With PBEsol, we obtain for a single Au adatom at an A step (with a square microfacet) of Ti(0001) a first-neighbour Ti distance at the step foot of 2.65 Å and a size of the Hirshfeld local spin moment at the step foot of 0.02 Bohr magnetons.
Calculations on a single gallium adatom on bare TiN(111) ending in Ti with rev-vdW-DF2 (remark: the program warned about an electronic state) yield a distance to the closest Ti atom at the transition state for the easiest surface hop of 2.58 Å, a vertical distance above the clean surface's outermost atom at the saddle of the minimum-barrier hop of 2.05 Å, a Bader charge at the saddle point of the lowest-barrier hop of -0.51 e and a magnitude of the adatom's Hirshfeld magnetic moment (spin only) at the easiest hop's transition state of 0.02 Bohr magnetons.